We ran r²SCAN+SOC on BaYAgTe2Se (Cmcm) and found that its valence spin splitting is 0.00 meV, its valence spin splitting coefficient α is 0.00 eV Å, its conduction spin splitting is 0.00 meV and its conduction spin splitting coefficient α is 0.00 eV Å.
When C12H14N2O3S3 (P-1) is calculated with r²SCAN+SOC, the valence spin splitting is 0.00 meV, the valence spin splitting coefficient α is 0.00 eV Å, the conduction spin splitting is 0.00 meV and the conduction spin splitting coefficient α is 0.00 eV Å.
When K2ZrTiO5 (Cmc21) is calculated with r²SCAN+SOC, the valence spin splitting is 7 meV and the conduction spin splitting is 6 meV.
When Sn3S4 (C2/m) is calculated with r²SCAN+SOC, the valence spin splitting is 0.00 meV, the valence spin splitting coefficient α is 0.00 eV Å, the conduction spin splitting is 0.00 meV and the conduction spin splitting coefficient α is 0.00 eV Å.
When magnetoplumbite-type SrGa12O19 is calculated with r²SCAN+SOC, the valence spin splitting is 0.00 meV, the valence spin splitting coefficient α is 0.00 eV Å, the conduction spin splitting is 0.00 meV and the conduction spin splitting coefficient α is 0.00 eV Å.
When C10H13BrO4S (P-1) is calculated with r²SCAN+SOC, the valence spin splitting is 0.00 meV, the valence spin splitting coefficient α is 0.00 eV Å, the conduction spin splitting is 0.00 meV and the conduction spin splitting coefficient α is 0.00 eV Å.
We ran r²SCAN+SOC on Ba3Si6O9N4 (P3) and found that its valence spin splitting is 1 meV and its conduction spin splitting is 0.00 meV.
We ran r²SCAN+SOC on CsUNbO6 (P21/c) and found that its valence spin splitting is 0.00 meV, its valence spin splitting coefficient α is 0.00 eV Å, its conduction spin splitting is 0.00 meV and its conduction spin splitting coefficient α is 0.00 eV Å.
When C7H15ClN2O4 (P1) is calculated with r²SCAN+SOC, the valence spin splitting is 0.00 meV and the conduction spin splitting is 0.00 meV.
We ran r²SCAN+SOC on K4Pb3O8 (R-3m) and found that its valence spin splitting is 0.00 meV, its valence spin splitting coefficient α is 0.00 eV Å, its conduction spin splitting is 0.00 meV and its conduction spin splitting coefficient α is 0.00 eV Å.
We ran r²SCAN+SOC on Hf3ZrS8 (R-3m) and found that its valence spin splitting is 0.00 meV, its valence spin splitting coefficient α is 0.00 eV Å, its conduction spin splitting is 0.00 meV and its conduction spin splitting coefficient α is 0.00 eV Å.
We ran r²SCAN+SOC on C16H14Cl3N3O (P-1) and found that its valence spin splitting is 0.00 meV, its valence spin splitting coefficient α is 0.00 eV Å, its conduction spin splitting is 0.00 meV and its conduction spin splitting coefficient α is 0.00 eV Å.